Task: estimate the PET-OMat-S (machine-learned potential) result for a neutral Hf-on-Co antisite (6-fold site) in Hf4Co7Ge6 (space group Im-3m) (34-atom cell, from the pure elements).
Answer: E_f 1.32 eV

Task: estimate the MACE-MPA-0 (machine-learned potential) result for cesium strontium chloride (space group Cmcm).
Answer: K_0 17 GPa

Q: What does GGA-PBEsol give for PtNiGeSi (100) (space group Pmn2₁) (3.5 Å thin film)?
A: The near-Fermi-level density of states (DOS, window half-width ≈ 0.2 eV) is 0.640 states/eV per atom.

Task: estimate the r²SCAN result for rock-salt cadmium monoxide (001) (14.1 Å thin film).
Answer: E_vac − E_CBM 4.82 eV

Task: estimate the RPBE result for TaSi₃C₄ (112̄0) (space group P3m1) (4.7 Å thin film).
Answer: computed energy band gap 0.00 eV

Q: What does GGA-PBEsol give for B4N3P (space group Cm)?
A: The shortest nearest-neighbor distance is 1.455 Å.

Task: estimate the PBEsol+D3 result for neutral antisite Au on the S sublattice (Au_S) in digold sulfide (space group Pn3̄m) (simulation box of 24 atoms).
Answer: computed largest energy gap near the Fermi level 1.069 eV and computed ε(lowest unoccupied) − ε(highest occupied) 0.000 eV

Task: estimate the DFT-LDA result for CuO (space group P42/mmc).
Answer: unit-cell edge length a 2.859 Å and length of lattice vector c 5.058 Å